Calculated properties

layered hexagonal phase of GaN containing beryllium at 8.33% and titanium at 8.33% of the cation sites, constrained to stay flat, σ = 0, single SQS configuration, Ga₄₀Be₄Ti₄N₄₈ by LDA (remark: not checked against measurements) => unit-cell edge length a 3.249 Å, unit-cell parameter c 4.663 Å
rutile SnO2 in P42/mnm, Au on Sn's site, charge 0, spin 1/2, about C2h symmetry by DD-PBE0 on HSE06 geometries => total spin population on the Au atoms 0.42 electrons, total spin population on the O atoms 0.57 electrons, total spin population on the Sn atoms 0.01 electrons
low quartz (SiO₂), defect pair of a substitutional Zr impurity at the Si site and interstitial Li, spin-polarized, total moment 1 μB at charge state 0 and 0 μB at charge state -1 by HSE06 (remark: a lower electronic state was found; one vibration describes it poorly; such barriers missed their lab check, and real ones can be far lower) => classical barrier to electron trapping by the defect in charge state 0, from configuration-coordinate curves 0.72 eV, nonradiative electron capture barrier in the Marcus approximation, charge state 0 before capture 0.20 eV, Marcus hole-capture barrier, q = -1 0.89 eV
m-HfO₂, defect pair of a substitutional Ba impurity at the Hf site and interstitial H, lowest-energy structure taken separately for each charge by r²SCAN (remark: not checked against measurements) => (-1/-3) defect level above the top of the valence band 3.53 eV, shift per unit pressure of the (-1/-3) defect level measured from the valence band edge, E_T − E_V 14 meV/GPa, shift per unit pressure of the (-1/-3) trap depth measured from the conduction band edge, E_C − E_T -9 meV/GPa
wurtzite GaN in P6₃mc, hexagonal, substitutional Rh impurity at the Ga site, charge +1, spin 1/2, about C1 symmetry, nucleus: Ga with 4 N at 1.94 to 1.99 Å, 3.24 Å from the atom with the most spin by DD-PBE0 on HSE06 geometries (remark: the isotropic part lacks core polarization) => ⁶⁹Ga isotropic hyperfine coupling 27.5 MHz, axial hyperfine coupling constant b of ⁶⁹Ga (with A∥ = a + 2b) 2.56 MHz
Nb cluster with 3 atoms on Ir(111), lowest-energy structure found, unreacted with the surface by RPBE (remark: the same calculation in r2SCAN+rVV10 missed its lab check) => island binding energy per atom with respect to well-separated adatoms (> 0 if bound) -0.33 eV, detachment energy of one atom to an isolated adatom -0.49 eV, energy per metal atom referenced to the bulk phase of the metal 0.14 eV, cluster binding energy per atom with respect to atoms in vacuum (> 0 if bound) 6.25 eV
hydroxylated α-Al2O3(0001), with 15.3 bridging OH per nm², band of the skeletal bend at CH bonded to two C (mixed with the C-C stretch of CH bonded to two C; bend of CH bonded to two C; the highest in wavenumber of 4 such; one mode per cell) at the reacting site after the step O-H* + SiPh(OMe)3 → O-SiPh(OMe)2* + MeOH, 1.4 nm² cell by PBEsol (remark: such values missed their lab check in r2SCAN+rVV10; the product may have lower forms) => harmonic frequency ω 1029 cm⁻¹
the reaction Rh(MeCp)(chd)* → Rh(cyclo[CH2CHCHCHCHCH])(MeCp)* + H* on Rh(211) precovered with 7.9 O per nm², 1.78 nm² cell, chd: 1,3-cyclohexadiene by rev-vdW-DF2 (remark: this method missed its lab check on clean surfaces' barriers; the surface itself rearranges; the layer rearranges into a higher form than its reference, and a lower one may exist) => TS energy vs. gas-phase reactant -0.23 eV